According to PET-MAD-S 1.6 (machine-learned potential), Au4InSn [C2] (+1.6% biaxial strain in the (001) plane) (remark: doubtful) has a strain energy per atom of 5.075 meV/atom and an average of the two in-plane principal stresses (tension taken as positive) of 2.213 GPa.

According to r2SCAN+D3(BJ), BeBrCl [Ima2] (-2% uniaxial strain along [001]) has a strain energy per atom of 0.400 meV/atom and an axial stress under uniaxial loading (tensile positive) of -0.212 GPa.

According to DFT-LDA, BaHfO$_6$SrTi [Pmm2] (under biaxial strain of -4.5% in the (001) plane) has a strain energy per atom of 65.09 meV/atom and an average of the two in-plane principal stresses (tension taken as positive) of -15.76 GPa.

According to PET-MAD-S 1.6 (machine-learned potential), ordered Hf$_{0.25}$Ti$_{0.75}$O$_2$ [P2/m] (under biaxial strain of +1.2% in the (001) plane) has a strain energy per atom of 3.095 meV/atom and an average of the two in-plane principal stresses (tension taken as positive) of 3.809 GPa.

According to DFT (PBEsol), Ge$_2$Sb$_2$Te$_5$ [Cm] (ε_[010] = +1.2%, uniaxial) has a strain energy per atom of 1.703 meV/atom and an axial stress under uniaxial loading (tensile positive) of 1.526 GPa.

According to DFT-LDA, ordered Sc$_{0.5}$In$_{0.5}$N [P3m1] (under biaxial strain of +1.2% in the (0001) plane) has a strain energy per atom of 2.340 meV/atom and an average of the two in-plane principal stresses (tension taken as positive) of 2.187 GPa.

According to DFT (PBE), TaNb4P5 [P-6m2] (+2% biaxial strain in the (0001) plane) has a strain energy per atom of 8.966 meV/atom and an average of the two in-plane principal stresses (tension taken as positive) of 4.796 GPa.

At the DFT (PBE) level, orthorhombic GeN$_2$Zn [Pna2$_1$] (+1% (001) biaxial strain, out-of-plane dimension fixed) shows a strain energy per atom of 2.523 meV/atom and an average of the two in-plane principal stresses (tension taken as positive) of 3.926 GPa.